DFT results

orthorhombic AgCdAsO4 (#43) by r2SCAN → crystal density 6.25 g/cm^3, E_hull (compound itself excluded from the hull) -13 meV/atom, atomisation energy per atom 3.78 eV/atom
cubic SrCaRhH6 (#216) by PBEsol → crystal density 3.99 g/cm^3, density of states at the Fermi level 0.15 per eV per atom
alpha-SnO (#129) by vdW-DF-cx → crystal density 6.50 g/cm^3, E_hull (compound itself excluded from the hull) -31 meV/atom; vs experiment: density 6.45 g/cm³ (tetragonal, 298 K)
ThCr2Si2-type BaZn2As2 by r2SCAN+rVV10 → crystal density 6.13 g/cm^3, E_hull (compound itself excluded from the hull) 27 meV/atom, atomisation energy per atom 3.16 eV/atom
triclinic Bi(BF4)F2 (#2) by r2SCAN+rVV10 → crystal density 4.77 g/cm^3, atomisation energy per atom 4.63 eV/atom
hexagonal Nb2BeBP (#187) by r2SCAN → crystal density 6.33 g/cm^3, E_hull (compound itself excluded from the hull) 2 meV/atom, atomisation energy per atom 6.12 eV/atom, density of states at the Fermi level 0.12 per eV per atom
triclinic BiSb3O6 (#1) by rev-vdW-DF2 → crystal density 6.23 g/cm^3
rhombohedral Ba2HgBr6 (#148) by r2SCAN → crystal density 5.15 g/cm^3, E_hull (compound itself excluded from the hull) 85 meV/atom, atomisation energy per atom 3.19 eV/atom